r²SCAN+U fit to orders run on RbMnF4 in P4/mbm, transition: Curie finished: Curie-Weiss temperature from energy mapping = 231 K, magnon bandwidth W from a fit to the energies of magnetic configurations = 58 meV; vs experiment: RbMnF4 (P21/c): Curie-Weiss temperature -7 K (powder, magnetic susceptibility)
HSE run on LuYBr6 in R-3 finished: calculated minimum direct band gap = 5.05 eV
r²SCAN+U run on Cs₃NiO₂(O₂)₂ in P1̄ finished: atomic volume = 24.5 Å3/atom
GGA-PBE run on sodium thioantimonate(III) in R3c finished: calculated minimum direct band gap = 2.47 eV